CaAg2GeSi (space group I4mm)
functional: SevenNet-l3i5 (machine-learned potential)
arithmetic mean of the Voigt and Reuss shear moduli: 23.01 GPa
VRH-averaged elastic modulus E: 62.25 GPa
single-crystal elastic constant C11: 99.01 GPa
single-crystal elastic constant C12: 45.14 GPa
single-crystal elastic constant C13: 59.63 GPa
single-crystal elastic constant C33: 115.2 GPa

Al₃In₃As₂Sb₄ (space group Cm, monoclinic), neutral Al vacancy (V_Al) (next to 1 As and 3 Sb), 36-atom simulation cell, with respect to the elemental phases
functional: hybrid DFT (HSE06)
remark: doubtful: it includes the strain energy of another functional's geometry
E_form: 2.3 eV

Pt₄Fe (space group I4/m, tetragonal), (100)-oriented surface, 9.2 Å slab
functional: DFT (PBEsol)
E_surf: 2.6 J/m^2

RhW, (110)-oriented slab, t_film ≈ 8 Å, surface ∥ parent {100}_cubic
functional: rMGGAC
electronic density of states near the Fermi level (within about 0.2 eV): 0.957 states/eV per atom

Pb₃SnCs₄Br₁₂ (space group I4/m, tetragonal)
functional: hybrid DFT (HSE06)
mixing energy relative to CsPbBr₃ and CsSnBr₃ in the P4/mbm structure: 1.218 meV per atom

CsIO₃ (caesium iodate) (space group Pmn2₁, orthorhombic), (100)-oriented surface, 13.1 Å slab
functional: DFT (r2SCAN)
E_surf: 0.3 J/m^2

NiCo₂TaSi₅ (space group P3m1, trigonal), (112̄0)-oriented surface, 3.8 Å slab
functional: hybrid DFT (HSE06)
remark: doubtful: it includes the strain energy of another functional's geometry
E_surf: 2.0 J/m^2

Ruddlesden-Popper Sr2TiO4 (space group I4/mmm), Co substituting for Ti, 1 in 5
functional: r²SCANh
net magnetic moment of the simulation cell (spin only): 1 μB

SnLiRbF₆ (space group P312, trigonal), neutral H at an interstitial site (Hᵢ), cell size N_atoms = 27
functional: DFT (r2SCAN)
remark: doubtful: two programs disagree under PBEsol
maximum atom-resolved spin moment: 0.158 μB

Ta₃GeSi₅ (space group C2, monoclinic)
functional: DFT (PBEsol)
volume: 15 Å^3/atom

cubic perovskite strontium metasilicate, Ge dopant on a Si site (Ge_Si), site fraction 1/8
functional: rev-vdW-DF2
remark: doubtful: it includes the strain energy of another functional's geometry
ΔE_sub: 3.1 eV

Ba2MgAu4Ge3 (space group C222), In substituting for Ge (5-fold site), 1 in 9
functional: optB88-vdW
remark: doubtful: it includes the strain energy of another functional's geometry
ΔE_sub: -0.1 eV

AlPS₃Se (space group P1, triclinic), As dopant on a S site (As_S) (site 2 of 3), site fraction 1/18
functional: hybrid DFT (HSE06)
lattice parameter along the a axis: 5.672 Å
unit cell dimension b: 5.806 Å
cell length c: 5.973 Å
⟨d_NN⟩ (dopant site, 2-fold coordination): 2.382 Å
lattice volume change on a per-atom basis: 0.745 %

Pb₄Cd₄KCs₇ (space group P1, triclinic), far configuration
functional: DFT (PBEsol)
pair interaction energy E_int (negative values indicate attraction): -0.006 eV

two-layer pseudowollastonite (monocalcium silicate), Ag dopant on a Ca site (Ag_Ca) (site 2 of 2), site fraction 1/6
functional: r²SCAN0
theoretical occupied-unoccupied gap: 3.630 eV
net magnetic moment of the simulation cell (spin only): 1 μB
maximum atom-resolved spin moment: 0.613 μB

PdPtSc₂ (space group P4/mmm, tetragonal)
functional: MS0
electronic density of states near the Fermi level (within about 0.4 eV): 0.560 states/eV per atom

Ni₂Zr₅ (space group C2/c, monoclinic), (100)-oriented surface, 7.6 Å slab
functional: DFT (LDA)
remark: doubtful: it includes the strain energy of another functional's geometry
E_surf: 2.0 J/m^2

Cu2P (space group Fm-3m), (111) surface, 9.4 Å film
functional: r²SCAN+D3(BJ)
E_surf: 1.2 J/m^2

L10 IrNb
functional: r²SCAN+SOC
electronic density of states near the Fermi level (within about 0.2 eV): 0.779 states/eV per atom
Fermi velocity averaged over the Fermi surface: 6.198 10⁵ m/s

Ge9C (space group Cm), (010) surface, 7.7 Å film
functional: DFT (PBEsol)
valence band maximum below the vacuum level: 4.6 eV

CoBaF₆ (space group R3̄m, rhombohedral)
functional: DFT (PBEsol)
remark: doubtful
arithmetic mean of the Voigt and Reuss shear moduli: 23.38 GPa
VRH-averaged elastic modulus E: 61.69 GPa
single-crystal elastic constant C11: 87.20 GPa
single-crystal elastic constant C12: 41.53 GPa
single-crystal elastic constant C13: 33.09 GPa
single-crystal elastic constant C33: 126.4 GPa

Rh₄La₂Ge₃Si (space group P4̄m2, tetragonal), neutral Ge-on-Rh antisite (Ge_Rh) (site 1 of 3), 40-atom simulation cell, with respect to the elemental phases
functional: PET-MAD-S 1.6 (machine-learned potential)
E_form: 1.7 eV

Ga₇P₄As₃ (space group Cm, monoclinic), neutral Ga vacancy (V_Ga) (site 6 of 7), 42-atom simulation cell, with respect to the elemental phases
functional: MACE-MPA-0+D3(BJ) (machine-learned potential)
E_form: 3.0 eV

IrTaSi (space group F4̄3m, cubic), As dopant on a Si site (As_Si), site fraction 1/16
functional: r²SCAN+D3(BJ)-ATM
remark: doubtful: the moment doesn't fit the electron count, so bands are partly filled on this k-mesh
net magnetic moment of the simulation cell (spin only): 0.778 μB
maximum atom-resolved spin moment: 0.039 μB

Sr2CaIn2As4 (space group C2/m)
functional: MACE-MPA-0 (machine-learned potential)
minimum optical phonon frequency ω_min at the Γ point (imaginary modes negative): 48.58 1/cm

BaSrSi (space group F-43m), (110) surface, 10.9 Å film
functional: DFT (PBEsol)
theoretical energy band gap: 0.2 eV

AuMg₃ (space group P31m, trigonal), Ag dopant on an Au site (Ag_Au), site fraction 1/18
functional: DFT (PBEsol)
lattice parameter along the a axis: 8.052 Å
cell length c: 8.462 Å
⟨d_NN⟩ (dopant site, 11-fold coordination): 2.941 Å
lattice volume change on a per-atom basis: 0.185 %

SrSe2 (space group C2/c), neutral Sr vacancy, 24-atom cell, Se-rich
functional: DFT (LDA)
remark: doubtful: it includes the strain energy of another functional's geometry
E_form: 2.4 eV

MnMgSi (space group P4/nmm, tetragonal), neutral Mn vacancy (V_Mn), 24-atom simulation cell, with respect to the elemental phases
functional: DFT (PBEsol)
E_form: 1.8 eV

Cd₂SeTe (space group Pmn2₁, orthorhombic), (110)-oriented surface, 8.0 Å slab
functional: BLYP
E_surf: 0.4 J/m^2

TeAsCl (space group P3m1), sheet, 1 layer
functional: LDA+SOC
remark: doubtful
E_vac − E_CBM: 4.0 eV

Ge3N4 (space group P31c), Cr substituting for Ge (site 2 of 2), 1 in 12
functional: r²SCAN+rVV10
net magnetic moment of the simulation cell (spin only): 2 μB
maximum atom-resolved spin moment: 1.632 μB